Computed values

FeAl (iron monoaluminide) (Pm-3m), in tension along [111], other stresses relaxed
functional: r2SCAN meta-GGA
remark: a lower, probably false magnetic state was set aside; run without spin, though a magnetic state lies lower at the highest stress; past the first instability in r2SCAN
lateral strain ε_lat normal to the plane containing the load axis and [1-10] at 17.5% longitudinal tensile strain: -3.3 %
lateral strain ε_lat normal to the plane containing the load axis and [1-10] at 20% longitudinal tensile strain: -3.8 %
lateral strain ε_lat normal to the plane containing the load axis and [1-10] at 22.5% longitudinal tensile strain: -4.3 %
lateral strain ε_lat normal to the plane containing the load axis and [1-10] at 25% longitudinal tensile strain: -4.7 %
lateral strain ε_lat normal to the plane containing the load axis and [1-10] at 27.5% longitudinal tensile strain: -5.1 %
lateral strain ε_lat normal to the plane containing the load axis and [1-10] at 30% longitudinal tensile strain: -5.6 %

one Hf atom on free-standing monolayer 1T-HfSe2 with one Se vacancy in the upper face, where it lands from above, in a periodic sheet of 47 atoms
functional: r2SCAN+rVV10
highest occupied level relative to vacuum on the atom side: -4.90 eV
bottom empty electronic level, measured from the vacuum level on the side where the atom sits: -4.53 eV

amorphous gallium zinc oxide with an atomic Ga:Zn ratio of 5:1, O atom (of a hydroxyl; neighbours Ga at 1.87 Å (which has 5 O), Ga at 2.03 Å (4 O); H at 0.970 Å; 0.97 Å from the defect) at interstitial H (charge -1; as a hydroxyl; nearest metals Ga at 2.4 Å, Ga at 2.6 Å, Ga at 2.7 Å, Zn at 3.0 Å and Ga at 3.2 Å)
functional: LAK ΔSCF on r2SCAN geometries
remark: a learned potential made the glass; metals trap two of the electrons; without the cell's charged background, about 0.2 eV higher per unit of positive charge
O 1s XPS binding energy shift vs. the mean over O atoms in the defect-free film: 0.59 eV

HfO₂/SiO₂ on (001) Si₀.₇₅Ge₀.₂₅ coherently strained to silicon, Si atom (bonded to 2 Si at 2.33 to 2.34 Å, 1 Al at 2.37 Å and 1 Ge at 2.44 Å; bonded to the added Al; 1.7 Å into the Si0.75Ge0.25 from the Si0.75Ge0.25/SiO2 interface at the channel's upper face) at a Si dangling bond (backed by one Ge, one O and one Si) with Al in place of the Si (charge 0; 0.7 Å into the Si0.75Ge0.25 from the Si0.75Ge0.25/SiO2 interface at the channel's upper face) in a stack
functional: HSE06 hybrid DFT
remark: one small model of the interface; the alloy is an ordered stand-in
net charge on Si from ground-state IAO population analysis: -0.25 e

one Re atom on free-standing monolayer 1T-PtSe2 with two Se vacancies, one in each face and as close as they can be
functional: r2SCAN+rVV10
remark: this method missed its lab check; a lower state that displaces an atom of the sheet isn't counted
E_bind at the most favourable binding site, free-atom reference, positive when bound: 5.62 eV
relative energy of the deepest site (zero: Re atom in its bulk): 2.34 eV

scandium and phosphorus co-doped HfO₂, monoclinic P21/c polymorph, 3.12% and 3.12% of cation sites respectively, stress-free, one quasi-random Hf30ScPO64 cell
functional: r2SCAN+rVV10
remark: not checked against measurements
computed bandgap energy (counting any defect levels): 4.62 eV

the reaction Ti(N(CH3)2)3(Cp)* → Ti(N(CH3)2)2(Cp)* + N(CH3)2* on Si-terminated C54-TiSi2(111) precovered with 17.6 Ti per nm², 1.82 nm² cell
functional: rev-vdW-DF2
remark: the surface itself rearranges
breaking Ti-N bond distance at the TS: 2.85 angstrom
magnitude of the TS imaginary frequency with the slab atoms held fixed: 69 cm^-1
zero-point energy correction to the forward activation energy: -0.05 eV

amorphous Al₂O₃/amorphous InGaZn₄O₇ heterostructure, added N atom (bonded to 4 Al at 1.78 to 2.14 Å; 5.3 Å into the amorphous Al2O3 from the interface) at an O vacancy with added N (charge -1; 5.3 Å into the amorphous Al2O3 from the interface) in a stack
functional: r2SCAN ΔSCF on HSE06 geometries
remark: atoms' shifts narrowly missed their lab check; one small model of the interface
core-level N 1s binding energy (on a scale that puts the mean O 1s line of the amorphous Al2O3 at 531 eV, calibrated to one measured line of each element): 395.47 eV

the reaction N2O* → N2* + O* on Ru(0001) precovered with 1.3 hfac per nm², 1.59 nm² cell, hfac: hexafluoroacetylacetonate
functional: rev-vdW-DF2
remark: not checked against measurements
reaction energy relative to isolated adsorbed species, without coadsorbate interactions: -3.00 eV

amorphous In-Ga-Zn oxide (In:Ga:Zn = 1:2:1), O atom (bonded to 1 In, 1 Ga and 1 Zn; 3.14 Å from the defect) at interstitial H (charge -1; as a hydroxyl; nearest metals Ga at 2.4 Å, Ga at 2.5 Å, In at 3.1 Å, Ga at 3.3 Å and Ga at 3.3 Å)
functional: LAK on r2SCAN geometries
remark: such values missed their lab check; a learned potential made the glass; metals trap two of the electrons, and in HSE06 such forms are almost never as stable as charge +1; includes a lasting rearrangement of the glass
¹⁷O quadrupole coupling constant (C_Q): 5.07 MHz

W₅Si₃ (pentatungsten trisilicide) (I4/mcm), W5Si3-type structure, in shear on (110) along [001], other stresses relaxed
functional: r2SCAN meta-GGA
strain along the plane normal under 1.4% shear: 0.0 %
strain along the plane normal under 3.5% shear: 0.1 %
strain along the plane normal under 7% shear: 0.3 %
strain along the plane normal under 10.5% shear: 0.7 %
strain along the plane normal under 14% shear: 1.3 %
strain along the plane normal under 17.5% shear: 2.2 %

silver adatom on zinc (0001)
functional: transition-state theory on RPBE with r2SCAN+rVV10's prefactor
remark: the same calculation in r2SCAN+rVV10 missed its lab check on barriers; only a scale, as the barrier is under 3 kT
adatom hop rate per path along the easy diffusion direction at 25 °C: 8.5e+10 s⁻¹
adatom hop rate per path along the easy diffusion direction at 100 °C: 1.4e+11 s⁻¹
adatom hop rate per path along the easy diffusion direction at 250 °C: 2.6e+11 s⁻¹
adatom hop rate per path along the easy diffusion direction at 400 °C: 3.7e+11 s⁻¹

ZrN (zirconium nitride) (Fm-3m), Ga replacing Zr at the metal-centered coherent twin boundary (cations on the twin plane), (111),
functional: r2SCAN meta-GGA
remark: not checked against measurements
segregation energy at the site closest to the fault plane (negative = bound): 0.942 eV
ΔE_seg (most favorable site near the fault, negative = segregation favored): -0.094 eV
change in fault energy per 1% of sites, estimated for a dilute random solid solution: 10.9 mJ/m²

As replacing Ga near the interface of Al₂O₃ on As-terminated GaAs(001), 5.2 Å into the GaAs from interface 2, the lower As-terminated (001) face of GaAs against Al2O3, at a site bonded to 4 As
functional: TASK
remark: one site in one model; the same calculation in HSE06 missed its lab check
U_eff = E(q+1) + E(q−1) − 2E(q) at q = +1: 0.35 eV

reaction Rh(acac)3* → Rh(CH₃C(O)CHC(CH₂)O)(acac)2* + H* on Rh(211) precovered with 10.1 H per nm², 1.78 nm² cell, acac: acetylacetonate
functional: harmonic transition-state theory on rev-vdW-DF2
remark: this method missed its lab check on clean surfaces' barriers; may be too fast, as any rise to the separated fragments isn't counted
log10 of the rate constant of the forward reaction in s⁻¹ at 200 °C: 7.6
log10 of the rate constant of the forward reaction in s⁻¹ at 300 °C: 8.5
log10 of the rate constant of the forward reaction in s⁻¹ at 400 °C: 9.2

ordered Ga₀.₁₂₅Al₀.₈₇₅N (Cm), point defect Mg_Al, an ordered alloy, on the 2a site with 4 N neighbours at a mean 1.90 Å
functional: DD-RSH-CAM
remark: this method missed its lab check
(1+/0) CTL above the VBM: 0.46 eV
(1+/0) CTL below the CBM: 5.53 eV

alpha-alumina, Ca_Al-La_Al, charge -1, atom: Ca with 6 O at 2.05 to 2.35 Å, part of the defect
functional: PBEsol ΔSCF on r2SCAN geometries
remark: such values missed their lab check, which had only other elements
ΔEB(Ca 2p) relative to Ca_Al (q = -1): 0.14 eV

bixbyite In2O3 (Ia-3), interstitial N, charge +2, spin 1/2, about C1 symmetry
functional: r2SCAN on HSE06 geometries
N↑ − N↓ summed over all In atoms: 0.02 electrons
N↑ − N↓ summed over all N atoms: 0.63 electrons
N↑ − N↓ summed over all O atoms: 0.35 electrons

monoclinic zirconia (P2₁/c), Ca_Zr-V_O, in its lowest form at each charge
functional: r2SCAN meta-GGA
remark: not checked against measurements
relaxation volume at charge -2, Fermi level at the top of the valence band: 8.0 Å3
relaxation volume of the defect with charge -2, electron chemical potential at the CBM: 7.7 Å3
rate of change of the formation energy with equibiaxial tensile strain in (001), charge -2, Fermi level at the top of the valence band: -137 meV/%
slope of defect formation energy vs. tensile strain, uniaxial stress along [100], charge -2, Fermi level at the valence band edge: -106 meV/%

step in which adsorbed cyclo[C(CH₃)(SiCl₃)CHCHCHCH] gives up Cl to the Si-terminated ZrSi₂(021) surface (axes c < a < b), leaving cyclo[C(CH₃)(SiCl₂)CHCHCHCH]*
functional: harmonic transition-state theory on r2SCAN+rVV10//rev-vdW-DF2
remark: the same calculation in rev-vdW-DF2 missed its lab check on barriers
log10 of the rate constant of the forward reaction in s⁻¹ at 200 °C: -1.6
log10 of the rate constant of the forward reaction in s⁻¹ at 300 °C: 0.9
log10 of the rate constant of the forward reaction in s⁻¹ at 400 °C: 2.7
log10 of the reverse rate constant in s⁻¹ at 300 °C, per site at unit coverages: -9.9
log10 of the reactive uptake coefficient per gas-surface collision at T = 300 °C: -7.2

Y₂O₃(111) (bixbyite, hydroxylated, 3.1 bridging OH/nm²), band of the bend of OH bonded to three Y (the higher in wavenumber of 2 such; one mode per cell) at the reacting site after the step O-H* + MoO2Cl2 → O-MoO2Cl* + HCl, 1.9 nm² cell
functional: r2SCAN+rVV10
remark: not checked against measurements; the product may have lower forms
IR intensity per cell with the field normal to the surface: 1.7 km/mol

reconstructed hydroxylated tetragonal SrTiO₃(001), SrO-terminated, with OH bridging two Sr and lattice OH, after replacing 6.6 OH per nm² by Cl, 1.21 nm² cell
functional: HSE06//r2SCAN+rVV10
remark: a rebuilt layer, which a real surface needn't reach
vacuum-level shift ΔE_vac from the unmodified surface, with the slab-interior potential as reference: 2.57 eV

gas-phase oxidative addition of CH₃OH to Mo(C₆H₆)(CO)₂ to form MoH(C₆H₆)(CH₃O)(CO)₂
functional: ωB97X-D3(BJ)
remark: the path may end in a higher isomer of the product
O···H distance for the cleaved bond in the product: 3.53 angstrom
O–H Mayer bond order in the product (broken bond): 0.00
product Mo-O bond length (bond formed by the reaction): 2.05 angstrom
Mayer bond order of the new Mo-O bond in the product: 0.82
product Mo-H bond length (bond formed by the reaction): 1.71 angstrom
Mayer bond order of the new Mo-H bond in the product: 0.80

amorphous indium zinc oxide with an atomic In:Zn ratio of 5:1, O atom (bonded to 4 In; to 3 In without the defect; 2.20 Å from the defect) at an O vacancy with one H 4.1 Å away (charge +1; as H on metal; the missing O was bonded to 4 In; the metals nearest to the vacant site are In at 2.2 Å, In at 2.3 Å, In at 2.5 Å, In at 2.7 Å and Zn at 2.9 Å)
functional: LAK on r2SCAN geometries
remark: such values missed their lab check; a learned potential made the glass; the sign means little, as η is near 1
¹⁷O quadrupole coupling constant (C_Q): 0.57 MHz